Na₆Mn₂GaO₃F₇ (space group P3m1, No. 156) by r²SCAN+U => formation energy -2.69 eV per atom
YCu₃Sb₃ (space group P4/nmm, No. 129) by r²SCAN+rVV10 => density 7.71 g/cm³, energy above competing phases 27 meV/atom, cohesive energy 3.97 eV/atom, states at Fermi level 0.26 per eV per atom
VMoF₇ (space group Imma, No. 74) by r²SCAN+U => magnetic moment 0.44 μB per atom
B₂S₃ (space group Cm, No. 8) by r2SCAN => magnetic moment 0.00 μB per atom